Computed values

Formula & Space group & Case & Method & Remark & Result \\
\hline
2H-MoSe2 & P63/mmc & interstitial Ar & r2SCAN+rVV10 & - & argon Bader net charge at a total defect charge of 0 -0.04 e \\
the bcc Mo(001) / 6.7 F atoms per nm² / bcc Mo(001) junction & - & listed from the bottom up, close-packed rows parallel & RPBE & the same calculation in r2SCAN missed its lab check; an idealized interface & smallest work of separation among the possible fracture planes 2.23 J/m2 \\
aqueous conversion of [CeF3(OH)(H2O)3] (pentagonal bipyramidal, singlet) to [CeF3(OH)(H2O)] (trigonal bipyramidal, singlet) & - & any H2O consumed or released counted as liquid water & PBE0-D3(BJ)/SMD//B3LYP-D4 with no outer waters & not checked against measurements & standard Gibbs energy change (ΔG°, 25 °C) -4.9 kJ/mol \\
monoclinic hafnium(IV) oxide & P2_1/c, no. 14 & Zr_Hf–v_O center, charge -1, spin 1/2, on the O site with 4 Hf at a mean 2.20 Å, about C1 symmetry, nucleus: O with 4 Hf at 2.12 to 2.26 Å, 3.89 Å from the atom with the most spin & r2SCAN on HSE06 geometries & in a test radical the isotropic part was over 25% off the all-electron value & isotropic part of the ¹⁷O hyperfine tensor -7.45 MHz; axial component of the ¹⁷O hyperfine tensor, (A∥ − A_iso)/2 -3.34 MHz \\
Ir atom added to borophosphosilicate glass (3 B : 2 P : 14 Si) & - & charge +3 e, most stable site in each amorphous cell, cell-averaged & r²SCAN & the glass is a bond-switching model & Bader charge of Ir 1.56 e; net spin moment 1 μ_B \\
interstitial O in a stack of amorphous HfO2 and amorphous SiO2 between TiN(001) electrodes with 1.7 more O per nm² & - & 4.2 Å from the electrode's outer plane at interface 1 (with the amorphous HfO2), in the amorphous HfO2, 8.6×10¹³ per cm² & r²SCAN & one site in one model; the defect moves or rebonds away from this site; includes a wider rearrangement of the stack; another form of the defect shifts it differently; only its sign was checked against measurements & electron barrier shift (positive for an increase in effective work function) 0.18 eV \\
4H-SiC (P63mc) with Cd on 2.78% of the Si sites (1.3×10²¹ cm⁻³) & - & periodic array of neutral dopants, site beside 4 C (hexagonal), at the undoped r2SCAN lattice, site symmetry 3m, no spin-orbit coupling & TASK on r2SCAN geometries & not checked against measurements; another form is close in energy, and other methods may prefer it & doping-induced energy shift of the lowest sublevel of the split minority-spin conduction band minimum 0.090 eV; spectral weight of the lowest minority-spin CBM-derived level 76 %; minority-spin CB edge shift (doped − undoped), second-lowest split level 0.426 eV; CBM spectral weight in the second lowest of its split levels (minority spin) 18 % \\
CH3CH(CH3)OH(a) → CH3CH(CH3)O(a) + H(a) on the Pt(111) facet & - & - & harmonic transition-state theory on RPBE//rev-vdW-DF2 & - & log10 kb (s⁻¹ per site, unit coverages) at 300 °C 11.6; reactive sticking coefficient at 300 °C (log10) -13.1 \\
amorphous InZnO_x (In/Zn = 2/1) & - & O atom (bonded to 3 In and 1 Zn at 1.98 to 2.33 Å), undefected host, quenched structure no. 5 & HSE06 on r2SCAN geometries & such values missed their lab check; a learned potential made the glass; the sign means little, as η is near 1 & electric quadrupole coupling constant C_Q of the O-17 nucleus -3.21 MHz \\
AlN in the NaCl (B1) structure containing 8.33% strontium and 8.33% tin on the metal sites & - & fully relaxed, single Al40Sr4Sn4N48 SQS & r²SCAN & not checked against measurements & a-axis length 4.245 Å \\
Ni2Si & Pnma & Co on Ni's site, the lowest of the inequivalent sites & RPBE on r2SCAN geometries & not checked against measurements & defect formation energy of dissolved Co, chemical potentials fixed by bulk Co and bulk Ni 0.07 eV \\
4H-SiC & P63mc & F on C's site next to Ga on Si's site, in its lowest form at each charge & HSE & not checked against measurements & relaxation volume in charge state 0 8.3 Å3; dE_f/dε for biaxial strain in the (001) plane, tension positive, q = 0 -64 meV/%; strain derivative of the defect formation energy for uniaxial stress along [100] (tensile strain positive), charge state 0, minimum over defect orientations -66 meV/%; maximum ∂E_form/∂ε over orientations, uniaxial tension along [100] with lateral relaxation, charge state 0 57 meV/% \\
reaction Co(acac)3(g) + Si2H6(g) → CoSi2(s) + 3 CH3CCH(g) + 6 CO(g) + 15/2 H2(g) & - & acac: acetylacetonate & RPBE//rev-vdW-DF2 & this method missed its lab check, putting depositions too far uphill & ΔE_elec of reaction 10.70 eV; ΔrG at 200 °C, pi = 1 bar for every gas -1.13 eV; ΔrG at 300 °C, pi = 1 bar for every gas -3.22 eV; ΔrG at 400 °C, pi = 1 bar for every gas -5.32 eV \\
clean Ni(111) surface & - & band of the Mo-Cl stretch of Cl bonded to Mo (one mode per cell) at the reacting site after the step MoO2Cl2 → MoO2Cl* + Cl*, 0.8 nm² per periodic cell & GGA-PBEsol & the product may have lower forms & average interatomic distance in the bonds that stretch 2.257 Å \\
upward diffusion of subsurface carbon at the Al/Ru-terminated (110) facet of RuAl & - & 1.3 at./nm² of C, subsurface-to-surface migration between the most stable sites, starting depth up to 2.15 Å & rev-vdW-DF2 & not checked against measurements & ZPE-uncorrected overall barrier 0.56 eV; ΔZPE‡ -0.03 eV; attempt frequency at 300 °C 8.1e+12 s⁻¹ \\
the transition state of the gas-phase silylation Ni(Me-amd)2 + SiH4 → Ni(Me-amd)(SiH3) + HMe-amd & - & singlet path; HMe-amd: N,N'-dimethylacetamidine, Me-amd: N,N'-dimethylacetamidinate & ωB97X-D3(BJ) & - & breaking Ni–N bond length 1.87 Å; Ni-N Mayer bond order (breaking bond) 0.68; breaking H–Si bond length 1.71 Å; H-Si Mayer bond order (breaking bond) 0.40; interatomic distance R(Ni-Si) of the incipient bond 2.29 Å; Ni–Si Mayer bond order (forming bond) 0.63 \\
single-layer α-In2Se3-structured Al2Se2Te with atomic planes Se/Al/Te/Al/Se from the bottom up & - & C2 structure, lowest found in a 1×2 supercell, polar-phase lattice parameters & r2SCAN+rVV10 & not checked against measurements; the gap closes away from the polar form, so it's sensitive to the k-mesh; only roughly relaxed, and may have returned to the polar or another known form & energy measured from that of the polar configuration 36.00 meV per 5-atom cell \\
polar orthorhombic (Pca21) HfO2 with Y on 3.12% of the cation sites and V on 3.12% of the cation sites & - & stress-free, one quasi-random Hf30YVO64 cell, uniform polarization reversal with oxygen crossing the cation planes, through Pbcm & HSE06 on r2SCAN+rVV10 geometries & - & computed bandgap (at the transition state) 3.1 eV \\
NiSi & Pnma & randomly placed Ag atoms on Ni sites, 3.1 per 100 lattice sites, or 6% of the Ni sites, atoms at rest, averaged over directions & PBEsol + Kubo-Greenwood & the extrapolation to zero broadening is over 20% unsure; may be somewhat high, as the method gives the perfect crystal a resistivity too & electrical resistivity in the T → 0 limit 5.6 micro-ohm cm; residual resistivity per unit defect concentration 1.8 μΩ cm per % of sites \\
amorphous InZnO_x (In/Zn = 1/5) & - & Zn atom (bonded to 4 O; 2.44 Å from the defect) at interstitial H (charge -1; as a hydroxyl; nearest metals Zn at 2.4 Å, Zn at 2.4 Å, In at 2.6 Å, Zn at 2.7 Å and In at 2.9 Å) & r²SCAN & such values missed their lab check; a learned potential made the glass; it may ionize in a larger cell; metals trap two of the electrons, and in HSE06 such forms are almost never as stable as charge +1; the sign means little, as η is near 1 & ⁶⁷Zn NMR quadrupolar coupling parameter C_Q -18.3 MHz; electric-field-gradient (EFG) asymmetry η 0.93 \\
the aqueous cleavage of the B-N bond of B(NH2)(OH)-NHB(NH2)2 (a cluster model of boron nitride) by water & - & 3 further explicit waters, in pure water, associative path & ωB97M-V/SMD//B3LYP-D4 & this method missed its lab check & effective activation Gibbs energy at 25 °C (maximum rise above the lowest preceding minimum, reactants included) 85.9 kJ/mol; log10 of the Eyring rate constant per bond (s⁻¹) in pure water at 25 °C -2.3 \\
an intermediate of the gas-phase oxidative addition IrCl3 + SiH2Cl2 → Ir(SiH2Cl)Cl4 & - & triplet, with both the old and the new bonds, off the path & r2SCAN-D4//ωB97X-D3(BJ) & not checked against measurements; strong spin-orbit coupling is left out & H(298 K) − ΣH(free reactants, 298 K) -46.2 kJ/mol \\
uncharged 180° domain wall in an SnS-type monolayer of PbGeS2 (Ge and S above, Pb and S below) & - & started on a row with a lower metal, two walls per 6 cells & r2SCAN+rVV10 & not checked against measurements; the wall may be at a saddle, and functionals differ widely & domain wall formation energy (< 0 when stripe domains are lower in energy) 70.62 meV/Å; peak polar displacement between the walls normalised to that of the uniformly polarised layer 1.03 \\
α-Al2O3 & R-3c & Pb on Al's site, charge 0, spin 1/2, about C3 symmetry, nucleus: Al with 6 O at 1.83 to 2.01 Å, 3.37 Å from the atom with the most spin, mean of 3 alike & r2SCAN on HSE06 geometries & the isotropic part lacks core polarization & isotropic ²⁷Al HFCC -3.56 MHz; axial part b of the aluminum-27 hyperfine interaction (A∥ = A_iso + 2b) 0.42 MHz \\
pre-reaction complex of the gas-phase ligand exchange GaH2F + BH3 → GaH3 + BH2F & - & multiplicity = 1 & ωB97X-D3(BJ) & - & B–F distance (bond formed in the reaction) 3.29 Å; Mayer bond order of the B–F bond formed in the reaction 0.00 \\
monoclinic gallium sesquioxide & - & C_O–Si_Ga center, charge 0, spin 1/2, on the Ga site with 4 O at a mean 1.84 Å and the O site with 3 Ga at a mean 1.87 Å, about C1 symmetry, nucleus: O with 3 Ga at 1.85 to 1.93 Å, 2.76 Å from the atom with the most spin & HSE & - & atomic p spin population ρp (PAW sphere) 0.032 electrons \\
α-cristobalite SiO2(101) with 4.9 single silanols per nm² & - & reaction O-H* + AsCl3 → O-AsCl2* + HCl (first ligand exchange), 1.63 nm² cell & RPBE//r2SCAN+rVV10 & not checked against measurements & adsorption energy prior to reaction (negative values indicate binding) 0.14 eV; ΔE_rxn (separated reactants → separated products) 0.45 eV; energy of the separated products relative to the separated reactants for the best site identified 0.39 eV; reaction energy from isolated reactants to adsorbed products (before desorption) 0.63 eV; E_des of the gas-phase product -0.18 eV \\
ZrO2, tetragonal, S.G. P42/nmc, cation sites 6.25% Ge and 6.25% Sn & - & fully relaxed, single Zr28Ge2Sn2O64 SQS & r2SCAN+rVV10 & the cell is held, and may deform if free & mean Born dynamical charge of Ge 3.91 e; mean Born dynamical charge of Zr 5.40 e; mean Born dynamical charge of Sn 4.54 e; mean Born dynamical charge of O -2.63 e \\
Ga–Sb bond cleavage in GaCl2(H2O)-SbH2 (a cluster model of GaSb) by OH⁻ in aqueous solution & - & microsolvated by 3 additional H2O, c(etchant) = 1 mol/L, bond hydrolysis & LC-ωPBE-D3(BJ)/SMD//B3LYP-D4 & this method missed its lab check; the metal has fewer neighbors than in many solids, so may react far more easily than its film; the metal may hold too few waters; ωB97M-V's barriers on metals are below measured ones & effective activation Gibbs energy at 25 °C (maximum rise above the lowest preceding minimum, reactants included) 103.8 kJ/mol; log₁₀(k_TST/s⁻¹) per bond (25 °C, [etchant] = 1 M) -5.4 \\
the reaction SiH3Cl* → SiH2Cl* + H* on Si-terminated IrSi(011) (axes b < a < c) precovered with 5.1 F per nm² & - & 1.57 nm² cell & harmonic transition-state theory on r2SCAN+rVV10//rev-vdW-DF2 & the same calculation in rev-vdW-DF2 missed its lab check on clean surfaces' barriers & log10 kb (s⁻¹ per site, unit coverages) at 300 °C -0.2 \\
bare Ru(0001) surface & - & ordered monolayer of the carboxylic acid C7H5F9O2 (R-COOH → RCOO* + ½ H2, R = 1H,1H,2H,2H-perfluorohexyl), Γ = 2.27 molecules nm⁻², 1/cell & rev-vdW-DF2 & this kind of calculation missed its lab check & molecular layer thickness, taken as the vertical distance from the uncoated surface's top atom to the layer's top atom, H not counted 8.5 Å \\
ZrN & Fm-3m & K on Zr's site & PBEsol on r2SCAN geometries & not checked against measurements & defect formation energy of dissolved K, chemical potentials fixed by bulk K and bulk Zr 4.77 eV \\